{"formula": "Ca2(O2)F2", "sg": "C2/m", "xc": "HSE06", "calculated bandgap energy [eV]": 4.9}
{"formula": "TlScMo2O8 (thallium scandium molybdenum oxide)", "sg": "P-3m1", "xc": "HSE06", "calculated bandgap energy [eV]": 4.8}
{"formula": "AgScSi2O6", "sg": "C2/c", "xc": "HSE06", "calculated bandgap energy [eV]": 4.7}
{"formula": "MgTiIrAl", "sg": "F-43m", "xc": "HSE06", "calculated bandgap energy [eV]": 1.6}
{"formula": "HfCuAu intermetallic", "sg": "I4mm", "xc": "r²SCAN", "calculated bandgap energy [eV]": 0.0}
{"formula": "Rb3NpO4 (rubidium neptunium oxide)", "sg": "P2/c", "xc": "HSE06", "calculated bandgap energy [eV]": 3.0}
{"formula": "C12H12Fe2O8S2", "sg": "P-1", "xc": "r2SCAN+rVV10", "calculated bandgap energy [eV]": 2.7}
{"formula": "LiHg2CdF8", "sg": "P-1", "xc": "HSE06", "calculated bandgap energy [eV]": 0.0}
{"formula": "ordered SnTe0.25Se0.75", "sg": "Pm", "xc": "HSE06", "calculated bandgap energy [eV]": 0.9}
{"formula": "K2NiF4-type Ba2ZrO4", "xc": "HSE06", "calculated bandgap energy [eV]": 4.6}
{"formula": "C1 Se1 Y2", "sg": "R-3m", "xc": "HSE06", "calculated bandgap energy [eV]": 0.4}
{"formula": "La6 S3 Se2 Si1", "sg": "C2/m", "xc": "r2SCAN+rVV10", "calculated bandgap energy [eV]": 0.0}